First-principles data

We ran rev-vdW-DF2 on AlCl3/Al-terminated RuAl(100) with an O precoverage of 16.7 nm⁻² (lateral cell area: 1.07 nm²) (remark: the surface itself rearranges; the layer rearranges into a lower form than its reference; it may split as it lands; the layer has a lower arrangement that the search missed) and found that its shortest bond from adsorbate Al to surface Al is 3.09 Å, its shortest bond from adsorbate Cl to surface Al is 2.27 Å and its longest Al-Cl bond length within the adsorbate is 2.33 Å.